At the r2SCAN+rVV10 level, CsNaIn2I8 (P-3) shows a magnitude of the Na quadrupole coupling constant of 0.200 MHz, a highest Na NQR frequency of 0.100 MHz, a Vzz(In) of -0.50 ×10²¹ V/m², an EFG asymmetry parameter η at the In site of 0.00, a magnitude of the In quadrupole coupling constant of 9.37 MHz and a highest In NQR frequency of 1.56 MHz.